Simulation summary

## Sc3Pt2 (space group I4/mmm)
r2SCAN+rVV10 results
spin polarisation of the current, negative for the minority spin: 0.00 %
root-mean-square Fermi velocity: 5.86 10⁵ m/s
lowest plasma frequency of any direction: 3.86 eV
resistivity times mean free path: 12.0 10⁻¹⁶ Ω m²
resistivity times mean free path, along the best axis: 10.2 10⁻¹⁶ Ω m²
resistivity times mean free path, along the worst axis: 18.2 10⁻¹⁶ Ω m²

## SrCu2O3 (space group Cmmm)
r2SCAN meta-GGA results
energy of formation: -1.54 eV per atom

## Ga2TeS2 (space group I4_1md), gap: G0W0, wavelength: 589, thickness: 500
an independent-particle absorption spectrum (r2SCAN, shifted to G0W0's gap) results
computed height of the onset of absorption above the band gap: 0.15 eV
refractive index at 589 nm: 2.48
birefringence at 589 nm: 0.013

## Y4Se7 (space group P-42m), (001) surface
r2SCAN+rVV10 results
work function: 5.12 eV

## Sr5Al5Sn (space group P-6m2), (10-11) surface
r2SCAN meta-GGA results
surface energy: 0.77 J/m²

## Ca3(BO3)P (space group P6_3/mmc), temperature: 300, mass of: Ca, mass: 87.6
Boltzmann equation in r2SCAN, with Ca's mass set to 87.6 results
share of the lattice thermal conductivity that is tunnelling between modes at 300 K by the Boltzmann equation in r2SCAN, with one element's mass changed: 8.00 %
share of the heat-carrying phonons' scattering that is by four-phonon collisions at 300 K by the Boltzmann equation in r2SCAN, with one element's mass changed: 7.4 %
free path beyond which half of the heat is carried at 300 K by the Boltzmann equation in r2SCAN, with one element's mass changed: 28.0 nm
lattice thermal conductivity along a at 300 K by the Boltzmann equation in r2SCAN, with one element's mass changed: 2.45 W/(m K)
lattice thermal conductivity along b at 300 K by the Boltzmann equation in r2SCAN, with one element's mass changed: 2.45 W/(m K)
lattice thermal conductivity along c at 300 K by the Boltzmann equation in r2SCAN, with one element's mass changed: 3.03 W/(m K)

## Mn2InW3Se8 (space group Cm)
PBEsol+U, on the structure from r2SCAN+U, of the electrons alone, at long wavelengths results
remark: relaxed again into space group C2/m, with a volume 10% larger than its try's
birefringence: 0.022
refractive index: 2.782

## Ag2BeSiTe4 (space group I-4)
r2SCAN's bands fitted to HSE06's (with spin-orbit coupling) results
band gap of the bands used, in HSE06 with spin-orbit coupling: 1.53 eV